low-density amorphous InGaZnO4 (4.75 g/cm³), O atom (bonded to 1 Ga and 2 Zn; 3.12 Å from the defect) at an O vacancy holding one H (charge +1; as H on metal; the missing O was bonded to 1 In, 1 Ga and 1 Zn; nearest metals Zn at 1.8 Å, Ga at 2.2 Å, In at 2.2 Å, Ga at 3.2 Å and Zn at 3.7 Å); r2SCAN (remark: not checked against measurements; a learned potential made the glass; without the cell's charged background, about 0.2 eV higher per unit of positive charge; with the core hole its sign may differ); O 1s BE shift (initial state only) vs. mean O BE of the defect-free film: 0.10 eV; initial-state ΔBE(O 1s) vs. the same atom without the defect: 0.28 eV